Q: What does r²SCAN+rVV10 give for the reaction La-O + H2O → La-OH + H-O of one molecule with one La-O bond in La2O3 (amorphous) (reaction at one typical 2.34 Å bond, where the attacked La has 7 O ligands and the departing O binds 4 La at 96°, 102° and 102° to that bond) (remark: a learned potential made the glass)?
A: The theoretical band gap at Γ of the host cell before the molecule is added is 3.77 eV and the theoretical Γ-point band gap of the supercell in the pre-reaction complex is 3.84 eV.

Q: What does r2SCAN meta-GGA give for a Ga dangling bond with N_3 back-bonding and an added H, near the HfO2-on-GaN(0001) interface (0.7 Å deep in GaN, interface 1, Ga-face (0001) GaN/HfO2) (remark: one site in one model; a lower structure may be missing; not checked against measurements)?
A: The binding energy relative to an isolated H atom with the Fermi level at midgap of GaN (positive = bound) is 2.53 eV and the H removal energy referenced to the free atom at EF = Ev + Eg of GaN (positive if bound) is 3.54 eV.

Task: estimate the DFT (PBEsol) result for cobalt monoaluminide [Pm-3m, no. 221] (stretched along [211], otherwise unconstrained).
Answer: Cauchy stress at 1% tensile strain 2.95 GPa, Cauchy stress at 2.5% tensile strain 6.80 GPa, Cauchy stress at 5% tensile strain 12.1 GPa, Cauchy stress at 7.5% tensile strain 16.2 GPa, Cauchy stress at 10% tensile strain 19.4 GPa and Cauchy stress at 12.5% tensile strain 21.8 GPa

Task: estimate the optB86b-vdW on r²SCAN geometries result for Sn migration by the vacancy mechanism in OsAl [Pm-3m] (on Os's site, paired with a vacancy of Os) (remark: the same calculation in r2SCAN missed its lab check; an upper bound).
Answer: Q at fixed vacancy concentration 2.76 eV

Q: What does LAK on r²SCAN geometries give for a Ga atom (bonded to 4 O; to 6 O without the defect; 2.98 Å from the defect) at interstitial H (charge -1; as H on metal; nearest metals In at 1.7 Å, In at 2.1 Å, In at 2.9 Å, Ga at 3.0 Å and In at 3.6 Å) in amorphous In-Ga oxide (In:Ga = 3:1) (remark: such values missed their lab check; a learned potential made the glass; usually not the lowest form at this charge; includes a lasting rearrangement of the glass)?
A: The nuclear quadrupole coupling constant C_Q of ⁷¹Ga is -25.1 MHz.

Task: estimate the PBEsol with a finer k-mesh on r²SCAN+rVV10 geometries result for (0001)-oriented wurtzite Al0.67Sc0.33N between shorted (111)-oriented platinum electrodes (8 cation planes thick, ordered alloy with zigzag chains of the rarer cation, fcc Pt strained to fit the film, abrupt single-domain model, polarized from bottom to top, with one added N atom in the layer of cation plane 7 from the bottom, one per 55 Å², neutral cell) (remark: not checked against measurements).
Answer: uncorrected formation energy of the extra N referenced to N2 at 0 K 2.58 eV

Task: estimate the HSE06//r²SCAN+rVV10 result for the removal of one surface atom as InCl3(g) on In0.5Ga0.5As(110) + 11.0 Cl/nm² (adsorbed on the bare surface) (surface area of 1.46 nm² per cell) (remark: not checked against measurements; a rebuilt layer, which a real surface needn't reach; an upper bound; the alloy is an ordered stand-in).
Answer: energy of removal at the most favourable site found, using surface ligands where any are needed 0.61 eV

Q: What does harmonic transition-state theory on optB88-vdW//rev-vdW-DF2 give for CHNH* → CNH* + H* on D0₂₃-ZrAl3(110), Al-terminated (remark: the same calculation in rev-vdW-DF2 missed its lab check on barriers; a much lower path may exist)?
A: The 200 °C forward rate constant, log10(k/s⁻¹) is -0.2, the 300 °C forward rate constant, log10(k/s⁻¹) is 2.2, the 400 °C forward rate constant, log10(k/s⁻¹) is 3.9 and the lg(k_rev/s⁻¹) at 300 °C, site-normalised, unit coverages is 7.4.

Task: estimate the r²SCAN ΔSCF on r²SCAN+rVV10 geometries result for a surface Hf atom (bonded to 6 O and H; 1.2 Å below the adsorbate-free surface's top heavy atom) beside intact adsorbed trisilylamine on pristine (001) facet of m-HfO2 (surface coverage 0.95 nm⁻²) (remark: its lab check passed, but had no case like this; the surface is metastable, as it has a lower form; at best metastable, as a reacted form is lower; a bond of the surface opens; less sure for a transition metal in a compound).
Answer: Hf 4f7/2 relative binding energy (substrate line set to zero) 0.07 eV, initial-state Hf 4f7/2 chemical shift referenced to the substrate signal -0.01 eV and final-state component of the Hf 4f7/2 CLS (referenced to the substrate line) 0.08 eV

Q: What does PBEsol ΔSCF on r²SCAN+rVV10 geometries give for an N atom (bonded to 2 C and Si, and to Cu of the surface) of intact adsorbed SiH3(NEt2) on uncovered (111) face of copper (surface coverage 1.14 nm⁻²) (remark: not checked against measurements)?
A: The core-level N 1s binding-energy shift (relative to N bonded to 2 C and Si in gaseous SiH3(NEt2), after adding the adsorbate-free surface's work function) is -0.35 eV.

Q: What does DFT-LDA give for Cd-alloyed CaTiO3 perovskite with 1 Cd on the Ca sublattice per 8 formula units (unstressed, Pm symmetry, axes ordered a ≤ b ≤ c (pseudocubic)) (remark: the same calculation in PBEsol on the r2SCAN+rVV10 structure missed its lab check)?
A: The aa component of the electronic dielectric tensor is 6.38, the optical dielectric constant along the b axis is 6.41 and the ε∞ (E ∥ c) is 6.28.

Q: What does a mean-field microkinetic model on r²SCAN+rVV10//rev-vdW-DF2 (worse than guessing on published processes) give for thermal ALD of RhSi on Si-terminated MnP-type RhSi(011) (axes b < a < c) from Rh(CH2CHCH2)3, then Si2H6 (doses: 10 Pa for 2 s then 100 Pa for 10 s, with 5 s purges) (remark: this model missed its lab check; depends on steps whose barriers are unknown; growth from the precursor alone may be false; the precursor already loosens a ligand as it lands; the model has no sink for the precursor's carbon, so any that stays limits growth; self-limited growth, with solid C favoured)?
A: The net Rh growth per cycle at 200 °C is 0.65 atoms/nm², the net Si growth per cycle at 200 °C is 0.86 atoms/nm², the net Rh growth per cycle at 300 °C is 2.0 atoms/nm² and the net Si growth per cycle at 300 °C is 2.7 atoms/nm².

Q: What does PBEsol ΔSCF on HSE06 geometries give for an N atom (bonded to 1 Si at 1.77 Å and 3 Ga at 1.93 to 2.00 Å; bonded to the added Si; 1.6 Å into the GaN from the interface at the Ga face (0001) of GaN) at a Ga dangling bond (backed by three N) with Si in place of the Ga (charge +1; spin moment 1 μB; 0.9 Å into the GaN from the interface at the Ga face (0001) of GaN) in a stack of SiO2 on the polar faces of GaN (remark: atoms' shifts narrowly missed their lab check; one small model of the interface)?
A: The initial-state contribution to the N 1s core-level shift relative to the same atom without the defect is 1.06 eV and the screening part of the defect-induced N 1s core-level shift (same atom, with vs. without the defect) is 0.00 eV.

Q: What does r²SCAN+rVV10 give for a gain peak (mostly the antisymmetric stretch of H bonded to B and Ru) in the infrared difference spectrum (after less before, reacting groups only, field normal to the surface, 20 cm-1 line width) of the step BH3 → BH2* + H* on uncovered (0001) face of ruthenium (in-plane cell area of 1.0 nm²) (remark: not checked against measurements; the product may have lower forms)?
A: The infrared intensity per cell of a single line as high as the gain peak is 1.7 km/mol.

Task: estimate the r2SCAN meta-GGA result for an unsupported (100) film with a thickness of 0.8 nm, made of gold dialuminide [Fm-3m, no. 225] (5 atomic layers, Al-terminated on both sides, T = 300 K, transport along [011]) (remark: not checked against measurements).
Answer: ballistic conductance divided by width (Gb/W) 9.30 G₀/nm, G_ballistic/A 0.900 ×10¹⁵ S/m², ballistic conductance per unit area relative to bulk 1.26 and CRTA conductivity divided by the bulk value at identical τ 0.860

Q: What does harmonic transition-state theory on optB88-vdW//rev-vdW-DF2 give for the splitting of surface-bound CH3CH2OH into surface-bound CH3CH2O and one H adatom on Mo(110) with C6H5C2H5 preadsorbed at an areal density of 1.7 nm⁻² (1.75 nm² cell, PhEt: ethylbenzene) (remark: the same calculation in rev-vdW-DF2 missed its lab check on clean surfaces' barriers; the search may have missed a lower arrangement of the layer; any barrier to entering the layer is left out)?
A: The log10 of the reactive sticking probability at 300 °C, assuming no blocking by the layer is 0.0.

Q: What does r²SCAN+rVV10 give for P21/c Hf0.5Zr0.5O2 with 12.5% of the cations replaced by Gd, charge-balanced by O vacancies at 3.12% site concentration (polar-phase (001) in-plane lattice, ε∥ = +2%, this phase in its lowest-energy epitaxial orientation, single quasirandom Hf14Zr14Gd4O62 supercell) (remark: not checked against measurements)?
A: The film energy relative to the polar orthorhombic phase (Pca2_1) film is -40.9 meV per formula unit.

Task: estimate the r²SCAN+rVV10 on rescaled PBEsol geometries result for a foreign Mn atom on the (111) crystal face of iridium [Fm-3m, no. 225] (surface: vicinal (332) (unreconstructed), step: B (close-packed, triangular microfacet), terrace width: 12.5 Å, line density: 1 Mn/8.1 Å of step, site: substitutional Mn_Ir in the step edge).
Answer: magnetic moment on the Mn atom 4.0 μ_B

Task: estimate the PBEsol ΔSCF on r²SCAN+rVV10 geometries result for an O atom (in C3H5O2; bonded to C, and to Zr of the surface; one of 2 alike) of reacted EtCOOH (split into C3H5O2 (on Zr) and H (on O)) on pristine (-111) facet of m-ZrO2 (surface coverage 0.75 nm⁻²) (remark: not checked against measurements; other products may be lower).
Answer: ΔBE O 1s vs. gaseous propionic acid reference (O bonded to C) -1.15 eV

Q: What does HSE06 ΔSCF give for an O atom (bonded to 1 H at 1.00 Å and 3 Ga at 1.97 to 2.20 Å; bonded to the added H; 3.2 Å into the amorphous InGa3Zn2O8 from the interface) at Ti on Ga's site with added H (charge +2; 2.7 Å into the amorphous InGa3Zn2O8 from the interface) in a stack of amorphous HfO2 on amorphous InGa3Zn2O8 (remark: atoms' shifts narrowly missed their lab check; one small model of the interface; includes a wider rearrangement of the stack)?
A: The O 1s binding energy shift relative to the average inside the defect-free amorphous InGa3Zn2O8 is 1.01 eV.

Task: estimate the r²SCAN+rVV10 result for the reaction OH* → O* + H* (ligand's decomposition on a metal; following H2O → OH* + H) on bare Al(111) (1.10 nm² cell) (remark: not checked against measurements).
Answer: activation barrier 0.89 eV and reverse activation energy 1.43 eV

Q: What does PBEsol on rescaled r²SCAN geometries give for I_{i} in titanium trialuminide [I4/mmm, no. 139] (lowest-energy site, I kicks out Al and occupies its site, I coordinated by 4 Ti and 8 Al, host Al displaced off-lattice, I referenced to HI with H2 as by-product) (remark: not checked against measurements; the lowest interstitial has a host atom off its site, which may take a high barrier to reach; a lower, broken-up form of the interstitial isn't counted)?
A: The solution energy without ZPE correction is 4.62 eV and the solution energy E_sol with r²SCAN ZPE is 4.64 eV.

Q: What does r²SCAN+rVV10 give for the reaction Si-CH3 + H2S → Si-SH + CH4 of one molecule with one Si-CH3 bond in methylated silica glass (SiCOH) with equal numbers of methyl groups and Si atoms (simulation cell Si22C22O33H66) (one bond selected for low E_product, r = 1.85 Å, θ(Si–C–X) = 111°/111°/112°, nearest neighbors of attacked Si: 2 O and 2 C, of leaving C: 3 H and 1 Si) (remark: this method missed its lab check on reaction energies; the glass is a bond-switching model)?
A: The change in Gibbs free energy for reaction plus byproduct release to the gas at 1 bar per gaseous species and 25 °C is -0.68 eV, the change in Gibbs free energy for reaction plus byproduct release to the gas at 1 bar per gaseous species and 400 °C is -0.61 eV and the change in Gibbs free energy for reaction plus byproduct release to the gas at 1 bar per gaseous species and 900 °C is -0.50 eV.

Q: What does r²SCAN+rVV10 give for the band of the C-C stretch of CH bonded to two C (mixed with the bend of CH bonded to two C; the 3rd highest in wavenumber of 4 such; one mode per cell) at the reacting site after the step O-H* + SiPh(OMe)3 → O-SiPh(OMe)2* + MeOH on α-cristobalite SiO2(101) surface with 4.9 single silanol groups per nm² (in-plane cell area of 1.6 nm²) (remark: the product may have lower forms)?
A: The average interatomic distance in the bonds that stretch is 1.399 angstrom, the bond-parallel Cartesian force constant k∥ between the two bonded atoms is 30.8 eV/Å² and the relative contribution of the named vibration to the band is 54 %.

Q: What does DD-r²SCAN + one-dimensional multiphonon theory with HSE06 coupling give for B on Mg's site in MgO [Fm-3m] (net spin 1 μB at charge 0 and 0 μB at charge -1) (remark: a lower electronic state was found; one vibration describes it poorly; such values missed their lab check badly, and real capture can be far faster)?
A: The direct NMP electron capture cross section, 300 K, charge state 0 is 5.8e-19 cm².

Q: What does HSE06 hybrid DFT give for interstitial H near the interface of Al2O3 on In0.5Ga0.5As(110) (8.0 Å into the In0.5Ga0.5As from interface 2, the lower (110) face of In0.5Ga0.5As against Al2O3, bonded to 1 As at charge +1, bonded to 1 Ga at charge -1) (remark: one site in one model; its depth differs with its charge)?
A: The net spin polarization N↑ − N↓ in charge state +1 is 0.00 μ_B, the shortest bond distance from the H atom, to a neighbouring As, charge state +1 is 1.533 angstrom and the partial charge of the hydrogen atom from intrinsic atomic orbitals, charge state +1 is -0.04 e.

Task: estimate the harmonic transition-state theory on rev-vdW-DF2 result for Si2Cl6(ads) → SiCl2SiCl3(ads) + Cl(ads) on Si-terminated CoSi2(111) at an Cl precoverage of 8.1 nm⁻² (in-plane cell area 1.12 nm²) (remark: this method missed its lab check on clean surfaces' barriers; the saddle has no imaginary mode on a rigid slab; the surface itself rearranges; the layer rearranges into a higher form than its reference, and a lower one may exist; the saddle is mainly another motion than the bond's breaking; may be too fast, as any rise to the separated fragments isn't counted).
Answer: log10 of the reactive sticking probability at 300 °C, assuming no blocking by the layer -35.5

Q: What does BEEF-vdW on rev-vdW-DF2 geometries give for an ordered monolayer of the phosphonic acid C4H11O3P (R-PO(OH)2 → RPO3H* + ½ H2, R = butyl) on bare Rh(111) (4.02 molecules per nm², 1 per cell) (remark: this kind of calculation missed its lab check; such changes were mostly too negative)?
A: The change in work function after coating (Δφ) is -1.47 eV.

Q: What does r²SCAN+rVV10 give for Hf0.5Zr0.5O2 (polar orthorhombic, No. 29) doped with La and Ta on 6.25% and 6.25% of the cation sites respectively ((001) thin film, in-plane biaxial strain +2%, one Hf14Zr14La2Ta2O64 quasirandom supercell, homogeneous ferroelectric switching along the Pbcm path in which O²⁻ penetrates the cation planes)?
A: The average anion displacement during polarization switching, measured against the cations is 0.761 angstrom and the effective charge per anion over the polarisation reversal path is -2.08 e.

Q: What does ωB97M-V//ωB97X-D3(BJ) give for gaseous IrCp(vtms)(CO) (name: carbonyl(cyclopentadienyl)(vinyltrimethylsilane)iridium) (remark: the ion is at best metastable)?
A: The proportion of C 2p character in the extra electron's orbital in the optimised anion structure is 45 %, the proportion of Ir 5d character in the extra electron's orbital in the optimised anion structure is 36 %, the proportion of C 2s character in the extra electron's orbital in the optimised anion structure is 9 %, the fraction of the relaxed anion's excess-electron orbital outside the occupied free-atom shells is 6 % and the root-mean-square radius of the excess electron's orbital at the optimized anion geometry is 2.2 angstrom.

Q: What does r2SCAN meta-GGA give for the F-43m InSb host with cadmium incorporated at 3.12% of the indium lattice positions (4.5×10²⁰ cm⁻³) (without spin-orbit coupling, r2SCAN+rVV10 cell size and shape kept as before doping, periodically spaced neutral dopants) (remark: the same calculation in HSE06 missed its lab check)?
A: The rigid-band blue shift of the absorption edge of the undoped host at the same hole density is 0.404 eV, the optical effective mass of the undoped host at the same hole concentration in the rigid-band approximation is 0.375 m_0 and the unscreened plasma frequency ħω_p (rigid-band model of the undoped host, same hole density) is 1.29 eV.

Q: What does HSE06 on r²SCAN geometries give for a Ga atom (bonded to 4 O; 3.36 Å from the defect) at interstitial H (charge +1; as a hydroxyl; nearest metals In at 2.8 Å, Zn at 2.8 Å, In at 2.9 Å, Ga at 3.4 Å and In at 3.7 Å) in amorphous oxide with a metal composition of In:Ga:Zn = 10:1:1 (remark: such values missed their lab check; a learned potential made the glass; includes a lasting rearrangement of the glass)?
A: The nuclear quadrupole coupling constant C_Q of ⁷¹Ga is 27.1 MHz.